DFT results

- orthorhombic MgNiSi (Pnma): r²SCAN+rVV10 average DOS within approximately ±0.4 eV of the Fermi level 0.352 states/eV per atom
- tetragonal KFeO2 (potassium monoferrite) (I-42d): DFT-HSE06 cell parameter a 5.622 angstrom, length of lattice vector c 8.063 angstrom
- tetragonal Rb2CrH5 (P4/mmm), Cd_Cr, 1 in 4: vdW-DF2 (remark: not the ground state) M_tot per cell 9.957 μB, largest local spin magnetic moment μ_spin 2.887 μB
- NiAu, slab cut parallel to the (001) plane, about 14 Å thick: PBEsol+SOC magnetic moment 0.2 μ_B/atom
- HfWTi2O8 (P-4m2), Nb substituting for W, 1 in 4: PET-MAD-S 1.6 (machine-learned potential) ΔE_sub -2.4 eV
- ZrIr2Pd (P4/mmm), neutral Ir-on-Zr antisite, 32-atom cell: DFT-HSE06 average DOS within approximately ±0.4 eV of the Fermi level 0.698 states/eV per atom
- Sb4O7 (P-1): DFT-HSE06 computed bandgap energy 3.6 eV
- NaLi3PtO4 (Cm): DFT-r2SCAN volume per atom 11 A^3/atom
- tetragonal Zn2GeSiAs4 (I-4): DFT-r2SCAN volume per atom 22 A^3/atom
- BeZnTe2 (P-4m2), neutral Te vacancy, 32-atom cell: DFT-HSE06 average outward displacement of the defect's nearest neighbors -0.092 angstrom, largest host-atom relaxation distance 0.815 angstrom
- rhombohedral Cs4KLiFe2F12 (R-3m), Pb_Fe, 1 in 4: PBEsol+DMFT largest local d moment surviving at long times in the paramagnet 4.806 μB, instantaneous d-shell moment (maximum over sites) 4.824 μB
- tetragonal SrBe2P2 (I4/mmm), Va_P×, 25-atom cell, from the pure elements: r²SCAN+rVV10 formation enthalpy 3.6 eV